Relaxed structures from a DFT study of La on Hf's site next to Ta on Hf's site in HfO2 (P21/c)

They can include metastable forms, forms that only their symmetry keeps from distorting, and reference structures, such as a clean host or a free molecule. Many lattices were held, and may come from another functional. Learned potentials proposed many of the starting structures, and made any amorphous part.

A supercell with the defect (46 Hf, 1 La, 96 O and 1 Ta atoms, charge -1, net moment 1 μB), relaxed in HSE06:
144
Lattice="-4.2489 10.3633 -5.2169 4.2489 10.3633 5.2169 11.0918 -5.1816 -5.2374" pbc="T T T"
La 7.792 5.31 -8.97
O 6.077 6.588 -7.852
O 6.515 3.716 -7.673
O 6.683 9.048 -7.74
O 8.475 0.87 -7.041
O 3.33 6.016 -7.019
O 8.477 11.246 -7.042
O 8.588 6.077 -6.844
Hf 5.095 10.131 -6.764
Hf 5.07 4.965 -6.742
Hf 7.298 2.357 -6.302
Hf 7.315 7.533 -6.296
Hf 2.203 7.555 -6.318
O 8.998 -1.692 -6.032
O 3.901 3.453 -6.02
O 9.035 3.465 -6.048
O 3.924 8.618 -6.047
O -1.236 8.674 -5.981
O 9.015 8.676 -6.018
O 10.781 -3.849 -5.469
O 10.852 1.272 -5.352
O 5.738 1.253 -5.338
O 0.638 6.425 -5.342
O 5.729 6.417 -5.3
O 10.841 6.441 -5.319
O 0.623 11.616 -5.329
O 5.716 11.607 -5.347
O 10.852 11.573 -5.348
O 6.218 3.921 -5.097
O 1.122 9.096 -5.13
O 6.215 9.103 -5.123
O -2.16 12.296 -4.459
O 8.042 1.726 -4.412
O 2.925 6.92 -4.415
O 8.007 6.955 -4.362
O 2.925 12.093 -4.42
O 8.012 12.068 -4.439
Hf 9.779 -2.382 -4.152
Hf 9.758 2.81 -4.155
Hf 9.706 13.132 -4.164
Hf -0.435 13.204 -4.154
Hf 4.656 2.808 -4.139
Hf -0.396 7.945 -4.139
Hf 4.656 7.985 -4.146
Hf 9.758 7.991 -4.147
Hf 4.646 13.159 -4.15
Hf 6.876 0.208 -3.695
Hf 11.993 0.222 -3.712
Hf 1.777 5.388 -3.698
Hf 6.869 5.4 -3.697
Hf 11.971 5.411 -3.715
Hf 1.754 10.567 -3.678
Hf 6.859 10.56 -3.704
Hf 11.984 10.575 -3.718
Hf 6.869 15.758 -3.71
O 8.596 -0.872 -3.428
O 3.503 4.338 -3.442
O 8.591 4.327 -3.435
O 3.514 9.52 -3.443
O 8.588 9.502 -3.418
O 3.488 14.683 -3.428
O 8.582 14.685 -3.44
O -1.295 9.539 -3.329
O 10.407 11.639 -2.754
O 5.306 1.33 -2.725
O 10.41 1.335 -2.745
O 0.202 6.505 -2.722
O 5.308 6.529 -2.715
O 10.399 6.515 -2.731
O 0.205 11.714 -2.702
O 5.315 11.697 -2.738
O 5.301 16.883 -2.735
O 5.788 -1.338 -2.508
O 5.793 3.843 -2.504
O 10.883 3.846 -2.529
O 0.675 3.862 -2.512
O 0.858 9.006 -2.477
O 5.797 9.025 -2.508
O 10.901 9.017 -2.515
O 0.686 14.221 -2.492
O 5.786 14.201 -2.51
O 7.611 0.85 -1.81
O 2.488 0.86 -1.789
O 7.597 6.028 -1.786
O 2.512 6.051 -1.815
O 12.706 6.064 -1.844
O 2.531 11.247 -1.819
O 7.613 11.228 -1.813
O 2.513 16.408 -1.795
Hf 4.215 -0.217 -1.523
Hf -0.899 4.971 -1.522
Hf 4.247 4.985 -1.537
Hf 9.326 4.968 -1.54
Ta -0.83 10.127 -1.499
Hf 9.335 10.147 -1.546
Hf 4.227 10.151 -1.542
Hf -0.899 15.324 -1.526
Hf 4.225 15.317 -1.539
Hf 1.342 2.413 -1.104
Hf 6.445 2.367 -1.09
Hf 11.522 2.372 -1.116
Hf 1.35 7.554 -1.084
Hf 6.445 7.561 -1.085
Hf 11.552 7.563 -1.093
Hf 1.319 12.723 -1.085
Hf 6.445 12.735 -1.092
Hf 1.311 17.919 -1.092
O 3.097 3.483 -0.87
O 8.167 3.439 -0.831
O 13.167 3.496 -0.825
O 3.079 8.636 -0.805
O 8.165 8.633 -0.815
O 3.05 13.816 -0.818
O 4.878 6.447 -0.105
O 9.983 6.438 -0.125
O 4.883 11.619 -0.134
O 0.101 19.324 -0.038
O 5.388 3.946 0.1
O 10.446 3.926 0.097
O 0.234 3.958 0.096
O 0.224 9.121 0.107
O 5.375 9.115 0.098
O 10.464 9.111 0.101
O 0.254 14.268 0.117
O 5.359 14.285 0.103
O 2.07 6.927 0.812
O 7.18 6.915 0.81
O 12.288 6.909 0.793
O 2.077 12.076 0.793
O 7.183 12.089 0.806
O 2.049 17.322 0.836
Hf 3.8 7.996 1.076
Hf 8.902 7.99 1.075
Hf 3.788 13.169 1.069
Hf 6.015 5.403 1.531
Hf 6.007 10.58 1.518
O 2.655 4.377 1.783
O 2.601 9.497 1.792
O 7.731 9.493 1.811
O 2.619 14.68 1.798
O 4.454 6.532 2.501
O 4.452 11.7 2.45
O 4.93 9.038 2.683
Hf 3.323 10.143 3.663
